Calculated properties

bare ruthenium(0001), reaction [C4H9S]* + Hf(OtBu)4 → OtBu* + [C4H9S]Hf(OtBu)3 (Hf(OtBu)4 = tetrakis(tert-butoxo)hafnium) at a full inhibitor layer of butanethiol (bound by BuSH → C4H9S* + ½ H2; 5.7 per nm²), 1.57 nm² cell / rev-vdW-DF2//r2SCAN+rVV10 (remark: not checked against measurements; a surface atom is drawn up, over an unknown barrier; an inhibitor lifts off the surface, over an unknown barrier; from a constrained structure, not a true saddle) / transition-state energy relative to the separated reactants: 7.83 eV / activation energy E_a referenced to the adsorbed state: 8.49 eV
a-HfO₂ with an OH site density of 6.7 sites/nm², reaction O-[C3H9Si]* + Ru(EtCp)2 → O-Ru(EtCp)* + [C3H9Si]EtCp (Ru(EtCp)2 = bis(ethylcyclopentadienyl)ruthenium) at a full inhibitor layer of (dimethylamino)trimethylsilane (bound by SiMe3(NMe2) + H* → SiC3H9* + C2H7N; 2.5 per nm²), 1.19 nm² cell / optB88-vdW//r2SCAN+rVV10 (remark: not checked against measurements; from a constrained structure, not a true saddle; one patch of a glass that a learned potential made) / transition-state energy relative to the separated reactants: 3.83 eV / activation energy E_a referenced to the adsorbed state: 5.00 eV
amorphous Si₃N₄ with surface densities of 4.3 NH₂ and 4.3 NH per nm², reaction N-H* + Hf(NMe2)4 → N-Hf(NMe2)3* + HNMe2 (Hf(NMe2)4 = tetrakis(dimethylamido)hafnium) at a full inhibitor layer of acetylacetone (enol) (bound by Hacac + NH2* → C5H7O2* + NH3; 3.4 per nm²), less one molecule per cell,, 1.16 nm² cell / rev-vdW-DF2//r2SCAN+rVV10 (remark: not checked against measurements; its edge-sharing tetrahedra may be unusually reactive; one patch of a glass that a learned potential made; the slab has a lower form) / transition-state energy relative to the separated reactants: 1.43 eV / activation energy E_a referenced to the adsorbed state: 2.33 eV / transition-state destabilization by the inhibitor (positive if raised), inhibited minus uninhibited surface at their respective best sites: 2.07 eV / reaction energy to the adsorbed products, relative to the separated reactants: 1.04 eV / overall energy change of reaction from isolated reactants to isolated products: 0.92 eV
bare W(110), reaction Hf(OtBu)4 → Hf(OtBu)3* + OtBu* (Hf(OtBu)4 = tetrakis(tert-butoxo)hafnium) at a full inhibitor layer of pyridine (bound by pyridine → C5H4N* + ½ H2; 4.7 per nm²), 1.48 nm² cell / optB88-vdW//r2SCAN+rVV10 (remark: not checked against measurements; a structure isn't fully relaxed; from a constrained structure, not a true saddle; the inhibitors move aside, over an unknown barrier) / transition-state energy relative to the separated reactants: 4.45 eV / activation energy E_a referenced to the adsorbed state: 5.69 eV / transition-state destabilization by the inhibitor (positive if raised), inhibited minus uninhibited surface at their respective best sites: 6.87 eV
a-SiO₂ with an OH site density of 4.1 sites/nm², reaction O-H* + HfCl4 → O-HfCl3* + HCl at a full inhibitor layer of butyl(dimethylamino)dimethylsilane (bound by SiMe2(nBu)(NMe2) + H* → SiC6H15* + C2H7N; 2.1 per nm²), 1.45 nm² cell / HSE06-D3(BJ)//r2SCAN+rVV10 (remark: not checked against measurements; an unconfirmed saddle; one patch of a glass that a learned potential made; the slab has a lower form) / transition-state energy relative to the separated reactants: -0.01 eV / activation energy E_a referenced to the adsorbed state: 0.93 eV / transition-state destabilization by the inhibitor (positive if raised), inhibited minus uninhibited surface at their respective best sites: 0.73 eV
bare TiN(100), reaction MoO2Br2 → MoO2Br* + Br* at a full inhibitor layer of bis(dimethylamino)dimethylsilane (bound by SiMe2(NMe2)2 → SiC4H12N* + C2H6N*; 1.1 per nm²), less one molecule per cell,, 1.78 nm² cell / rev-vdW-DF2//r2SCAN+rVV10 (remark: not checked against measurements; its electronic state is in doubt) / transition-state energy relative to the separated reactants: -3.66 eV / activation energy E_a referenced to the adsorbed state: 0.69 eV / transition-state destabilization by the inhibitor (positive if raised), inhibited minus uninhibited surface at their respective best sites: -0.18 eV / reaction energy to the adsorbed products, relative to the separated reactants: -3.79 eV
bare Mo(110), reaction [C4H10O3P]* + Mo(PhEt)2 → [C4H10O3P]Mo(PhEt)* + PhEt (Mo(PhEt)2 = bis(ethylbenzene)molybdenum) at a full inhibitor layer of butylphosphonic acid (bound by BuPO3H2 → PC4H10O3* + ½ H2; 5.9 per nm²), 1.54 nm² cell / r2SCAN+rVV10 (remark: not checked against measurements; a structure isn't fully relaxed; from a constrained structure, not a true saddle) / transition-state energy relative to the separated reactants: 7.22 eV / activation energy E_a referenced to the adsorbed state: 7.73 eV
hydrogenated amorphous SiCN with 39 atomic percent hydrogen (simulated as Si₃₆N₂₂C₂₈H₅₄), reaction Si-CH3 + H2S → Si-SH + CH4 of one molecule with one Si-CH3 bond, lowest found in a search over such bonds / r2SCAN on r2SCAN+rVV10 geometries (remark: barely checked against measurements; the glass is a bond-switching model; probably about 0.2 eV too low, to judge by coupled cluster on molecules; a higher saddle may lie on the way) / E_TS (vs. free gas + empty glass): 1.63 eV
pristine C54-TiSi₂(001), reaction HfCp(NMe2)3 → Hf(NMe2)3* + C5H5* (HfCp(NMe2)3 = (cyclopentadienyl)tris(dimethylamido)hafnium), 1.57 nm² cell / rev-vdW-DF2//r2SCAN+rVV10 (remark: r2SCAN+rVV10 missed its lab check on barriers; a higher saddle may lie on the way; the slab has a lower form) / transition-state energy relative to the separated reactants: -1.69 eV
a-SiOₓ (x = 1.75, Si₄₀O₇₀ model), reaction Si-Si + HF → Si-F + H-Si of one molecule with one Si-Si bond, at one 2.32 Å bond picked as typical, with the attacked Si bonded to 3 O and 1 Si, and the leaving Si to 2 O and 2 Si at angles of 106°, 106° and 117° to the bond / r2SCAN on r2SCAN+rVV10 geometries (remark: barely checked against measurements; the glass is a bond-switching model; other bonds change too; probably about 0.2 eV too low, to judge by coupled cluster on molecules) / E_TS (vs. free gas + empty glass): 1.95 eV / activation energy E_a from the lowest-energy pre-reaction state at the bond: 1.87 eV
a-TiO₂ with an OH site density of 4.1 sites/nm², reaction [C4H12NSi]* + Ru(tmm)(CO)3 → [C4H12NSi]Ru(tmm)(CO)2* + CO (Ru(tmm)(CO)3 = tricarbonyl(trimethylenemethane)ruthenium) at a full inhibitor layer of bis(dimethylamino)dimethylsilane (bound by SiMe2(NMe2)2 + H* → SiC4H12N* + C2H7N; 2.0 per nm²), less one molecule per cell,, 1.46 nm² cell / ωB97M-V//r2SCAN+rVV10 (remark: not checked against measurements; an unconfirmed saddle; one patch of a glass that a learned potential made) / transition-state energy relative to the separated reactants: 1.24 eV / activation energy E_a referenced to the adsorbed state: 2.10 eV
bare copper(111), reaction RuO4 → RuO3* + O* at a full inhibitor layer of aniline (bound by aniline → C6H6N* + ½ H2; 5.4 per nm²), less one molecule per cell,, 1.48 nm² cell / rev-vdW-DF2//r2SCAN+rVV10 (remark: not checked against measurements; from a constrained structure, not a true saddle; the top may be a constrained point on the way into the layer) / transition-state energy relative to the separated reactants: 0.56 eV / transition-state destabilization by the inhibitor (positive if raised), inhibited minus uninhibited surface at their respective best sites: 2.35 eV
a-Al₂O₃ with an OH site density of 7.2 sites/nm², reaction OctPO3H2 → C8H18O3P* + H* (by O-H scission; OctPO3H2 = octylphosphonic acid), 2.22 nm² cell / optB88-vdW//r2SCAN+rVV10 (remark: r2SCAN+rVV10 missed its lab check on barriers; one patch of a glass that a learned potential made; other bonds change too; the slab has a lower form) / transition-state energy relative to the separated reactants: -2.28 eV
GeS₂ glass, reaction Ge-S + H2O → Ge-OH + H-S of one molecule with one Ge-S bond, at one 2.15 Å bond picked for a low transition state, with the attacked Ge bonded to 3 S, and the leaving S to 2 Ge at an angle of 105° to the bond / rev-vdW-DF2 on r2SCAN+rVV10 geometries (remark: barely checked against measurements; a learned potential made the glass; probably about 0.2 eV too low, to judge by coupled cluster on molecules; the attacked bond doesn't fully break) / E_TS (vs. free gas + empty glass): -0.17 eV / activation energy E_a from the lowest-energy pre-reaction state at the bond: 1.04 eV
low-k organosilicate glass (SiCOH) with a 1:3 CH3:Si ratio (Si₃₀C₁₀O₅₅H₃₀ supercell), reaction Si-O + NH3 → Si-NH2 + H-O of one molecule with one Si-O bond, at one 1.62 Å bond picked as typical, with the attacked Si bonded to 4 O, and the leaving O to 2 Si at an angle of 137° to the bond / r2SCAN+rVV10 (remark: barely checked against measurements; the glass is a bond-switching model; probably about 0.2 eV too low, to judge by coupled cluster on molecules) / E_TS (vs. free gas + empty glass): 1.60 eV / activation energy E_a from the lowest-energy pre-reaction state at the bond: 1.91 eV
Si₄₀C₄₄H₆₀ model of a-SiC:H at 42 at% H, reaction Si-H + HF → Si-F + H2 of one molecule with one Si-H bond, mean over 3 typical bonds / PBE0-D3(BJ) on r2SCAN+rVV10 geometries (remark: barely checked against measurements; the glass is a bond-switching model; probably about 0.2 eV too low, to judge by coupled cluster on molecules) / E_TS (vs. free gas + empty glass): 1.47 eV / activation energy E_a from the lowest-energy pre-reaction state at the bond: 1.77 eV
(0001) surface of wurtzite CoO bearing 5.7 bridging OH groups per square nanometre, representing cobalt native oxide, reaction [C4H9S]* + Ru(EtCp)2 → EtCp* + [C4H9S]Ru(EtCp) (Ru(EtCp)2 = bis(ethylcyclopentadienyl)ruthenium) at a full inhibitor layer of butanethiol (bound by BuSH + OH* → C4H9S* + H2O; 5.7 per nm²), less one molecule per cell,, 1.40 nm² cell / r2SCAN+rVV10 (remark: not checked against measurements; from a constrained structure, not a true saddle) / transition-state energy relative to the separated reactants: 5.92 eV / activation energy E_a referenced to the adsorbed state: 6.53 eV
glassy phosphosilicate network of composition Si₃₂P₄O₇₄ with 0.125 P atoms per Si, reaction Si-O + HF → Si-F + H-O of one molecule with one Si-O bond, at one 1.62 Å bond picked for a low transition state, with the attacked Si bonded to 4 O, and the leaving O to 2 Si at an angle of 132° to the bond / r2SCAN on r2SCAN+rVV10 geometries (remark: barely checked against measurements; the glass is a bond-switching model; probably about 0.2 eV too low, to judge by coupled cluster on molecules) / E_TS (vs. free gas + empty glass): 0.59 eV / activation energy E_a from the lowest-energy pre-reaction state at the bond: 1.09 eV
fluorosilicate glass (SiOF) with 7% F (modelled as Si36F8O68), reaction Si-O + H2 → Si-H + H-O of one molecule with one Si-O bond, at one 1.63 Å bond picked for a low product, with the attacked Si bonded to 4 O, and the leaving O to 2 Si at an angle of 123° to the bond / r2SCAN on r2SCAN+rVV10 geometries (remark: barely checked against measurements; the glass is a bond-switching model; probably about 0.2 eV too low, to judge by coupled cluster on molecules) / E_TS (vs. free gas + empty glass): 2.31 eV / activation energy E_a from the lowest-energy pre-reaction state at the bond: 2.25 eV
a-InGaZnO₄ with an OH site density of 6.9 sites/nm², reaction [C6H6N]* + MoO2Cl2 → Cl* + [C6H6N]MoO2Cl at a full inhibitor layer of aniline (bound by aniline + OH* → C6H6N* + H2O; 4.3 per nm²), less one molecule per cell,, 1.16 nm² cell / HSE06-D3(BJ)//r2SCAN+rVV10 (remark: not checked against measurements; an unconfirmed saddle; one patch of a glass that a learned potential made; the slab has a lower form) / transition-state energy relative to the separated reactants: -0.36 eV / activation energy E_a referenced to the adsorbed state: 0.86 eV
amorphous WO3 with 4.1 OH per nm² (a model of tungsten's native oxide), reaction MoCl5 → MoCl4* + Cl* at a full inhibitor layer of butylphosphonic acid (bound by BuPO3H2 + OH* → PC4H10O3* + H2O; 1.4 per nm²), 1.46 nm² cell / HSE06-D3(BJ)//r2SCAN+rVV10 (remark: not checked against measurements; from a constrained structure, not a true saddle; one patch of a glass that a learned potential made) / transition-state energy relative to the separated reactants: -0.80 eV / activation energy E_a referenced to the adsorbed state: 0.45 eV / transition-state destabilization by the inhibitor (positive if raised), inhibited minus uninhibited surface at their respective best sites: 0.15 eV
bare Co(0001), reaction Hf(NMe2)4 → C8H23HfN4* + H* (by C-H scission; Hf(NMe2)4 = tetrakis(dimethylamido)hafnium) at a full inhibitor layer of 3-hexyne (bound by hexyne → C6H9* + ½ H2; 3.4 per nm²), less one molecule per cell,, 1.47 nm² cell / rev-vdW-DF2//r2SCAN+rVV10 (remark: not checked against measurements) / transition-state energy relative to the separated reactants: 0.21 eV / activation energy E_a referenced to the adsorbed state: 0.92 eV / reaction energy to the adsorbed products, relative to the separated reactants: -0.24 eV